Calculated properties

Crystal & Symmetry & Functional & Calculated band-gap energy [eV] \\
\hline
PtCu2Sn2 & P-6m2 & HSE03 & 0.00 \\